Calculated properties

Formula; Symmetry; Case; Method; Result
Ba3ScZr2O9; P-3m1; Sr substituting for Ba (site 2 of 2), 1 in 6; rev-vdW-DF2; density of states N(E) averaged over approximately E_F ± 0.4 eV 0.607 states/eV per atom
WNbSi3C5; P3m1; neutral vacancy on the carbon sublattice (V(C)) (site 4 of 5), 40-atom cell, from the pure elements; r²SCAN; formation energy E_f 0.3 eV